DFT results

the gas-phase ion-pair formation e⁻ + HfCp(NH2)3 → HfCp(NH2)2⁺ + NH2⁻ + e⁻
functional: r2SCAN-D4//ωB97X-D3(BJ)
remark: not checked against measurements
thermochemical threshold energy at 0 K: 9.25 eV

gas-phase dissociative ionization e⁻ + SbH2(OiPr) → SbH(OiPr) + H⁺ + 2 e⁻
functional: r2SCAN-D4//ωB97X-D3(BJ)
remark: not checked against measurements
thermochemical threshold energy at 0 K: 16.23 eV

GeClBr2 + Br⁻ channel of DEA to gaseous GeClBr3
functional: r2SCAN-D4//ωB97X-D3(BJ)
remark: not checked against measurements
thermochemical threshold energy at 0 K: -0.30 eV

gas-phase dissociative ionization e⁻ + MgCl(NHMe) → Mg(NHMe)⁺ + Cl + 2 e⁻
functional: r2SCAN-D4//ωB97X-D3(BJ)
remark: not checked against measurements
thermochemical threshold energy at 0 K: 11.88 eV

the gas-phase dissociative ionization e⁻ + SiHMe(OEt)2 → SiH(OEt)2 + CH3⁺ + 2 e⁻
functional: r2SCAN-D4//ωB97X-D3(BJ)
remark: not checked against measurements
thermochemical threshold energy at 0 K: 13.86 eV

gas-phase dissociative ionization e⁻ + SiBr(NMe2)2 → Si(NMe2)2⁺ + Br + 2 e⁻
functional: ωB97M-V//ωB97X-D3(BJ)
remark: not checked against measurements
thermochemical threshold energy at 0 K: 9.61 eV

the gas-phase dissociative electron attachment e⁻ + SiMe2(NMe2)2 → SiMe(NMe2)2 + CH3⁻
functional: PBE0-D3(BJ)//ωB97X-D3(BJ)
remark: not checked against measurements
thermochemical threshold energy at 0 K: 3.84 eV

gas-phase dissociative ionization e⁻ + Hacnac → acnac⁺ (rearranged) + H + 2 e⁻, parent molecule: 4-methylamino-3-penten-2-one, acnac: the neutral radical of the 4-methylamino-3-penten-2-onato ligand
functional: PBE0-D3(BJ)//ωB97X-D3(BJ)
thermochemical threshold energy at 0 K: 9.96 eV

gas-phase dissociative electron attachment e⁻ + HfCl4(SMe2) → HfCl3(SMe2)⁻ + Cl
functional: B2GP-PLYP-D3(BJ)//ωB97X-D3(BJ)
remark: not checked against measurements; a ground state's spin is unsure
thermochemical threshold energy at 0 K: 4.43 eV

gas-phase DEA channel AsH2(SH) + e⁻ → AsH2 + SH⁻
functional: PBE0-D3(BJ)//ωB97X-D3(BJ)
remark: not checked against measurements
thermochemical threshold energy at 0 K: 0.39 eV

the gas-phase dissociative electron attachment e⁻ + Mo(NtBu)F → MoF⁻ + NtBu
functional: PBE0-D3(BJ)//ωB97X-D3(BJ)
remark: not checked against measurements; a ground state's spin is unsure
thermochemical threshold energy at 0 K: 4.03 eV

Cl⁻ + Al(AsH3)⁺ ion-pair channel of gas-phase AlCl(AsH3) under electron impact
functional: B2GP-PLYP-D3(BJ)//ωB97X-D3(BJ)
remark: not checked against measurements
thermochemical threshold energy at 0 K: 6.85 eV

the gas-phase ion-pair formation e⁻ + InCl3(NHMe2) → InCl2(NHMe2)⁺ + Cl⁻ + e⁻
functional: B2GP-PLYP-D3(BJ)//ωB97X-D3(BJ)
remark: not checked against measurements
thermochemical threshold energy at 0 K: 7.27 eV

the gas-phase dissociative ionization e⁻ + MnBr → Mn + Br⁺ + 2 e⁻
functional: CCSD(T)//ωB97X-D3(BJ)
remark: not checked against measurements; includes a large, rough spin-orbit shift
thermochemical threshold energy at 0 K: 14.55 eV

the gas-phase dissociative electron attachment e⁻ + GeH2FCl → GeH2Cl + F⁻
functional: r2SCAN-D4//ωB97X-D3(BJ)
remark: not checked against measurements
thermochemical threshold energy at 0 K: 2.01 eV

the gas-phase dissociative ionization e⁻ + GeF → Ge + F⁺ + 2 e⁻
functional: B2GP-PLYP-D3(BJ)//ωB97X-D3(BJ)
remark: not checked against measurements; an atom's spin-orbit lowering may be too small
thermochemical threshold energy at 0 K: 22.63 eV

gas-phase dissociative electron attachment e⁻ + GaH(NEtMe) → Ga(NEtMe) + H⁻
functional: ωB97M-V//ωB97X-D3(BJ)
remark: not checked against measurements
thermochemical threshold energy at 0 K: 0.50 eV

the gas-phase ion-pair formation e⁻ + InOBr → InBr⁺ + O⁻ + e⁻
functional: B2GP-PLYP-D3(BJ)//ωB97X-D3(BJ)
remark: not checked against measurements
thermochemical threshold energy at 0 K: 10.09 eV

gas-phase ion-pair formation e⁻ + SnMe(NMe2)3 → Sn(NMe2)3⁺ + CH3⁻ + e⁻
functional: B2GP-PLYP-D3(BJ)//ωB97X-D3(BJ)
remark: not checked against measurements
thermochemical threshold energy at 0 K: 8.87 eV

the gas-phase dissociative electron attachment e⁻ + ReMe → Re + CH3⁻
functional: r2SCAN-D4//ωB97X-D3(BJ)
remark: not checked against measurements
thermochemical threshold energy at 0 K: 2.34 eV

the gas-phase dissociative ionization e⁻ + SnCl2(AsH3) → SnCl2 + AsH3⁺ + 2 e⁻
functional: ωB97M-V//ωB97X-D3(BJ)
remark: not checked against measurements
thermochemical threshold energy at 0 K: 10.03 eV

RhI + I⁻ channel of DEA to gaseous RhI2
functional: B2GP-PLYP-D3(BJ)//ωB97X-D3(BJ)
remark: not checked against measurements; a ground state's spin is unsure
thermochemical threshold energy at 0 K: -1.07 eV

the gas-phase dissociative ionization e⁻ + ClF5 → ClF4 + F⁺ + 2 e⁻
functional: PBE0-D3(BJ)//ωB97X-D3(BJ)
remark: not checked against measurements
thermochemical threshold energy at 0 K: 19.05 eV

the gas-phase dissociative electron attachment e⁻ + HfH2Cl2 → HfH2Cl⁻ + Cl
functional: B2GP-PLYP-D3(BJ)//ωB97X-D3(BJ)
remark: not checked against measurements
thermochemical threshold energy at 0 K: 4.85 eV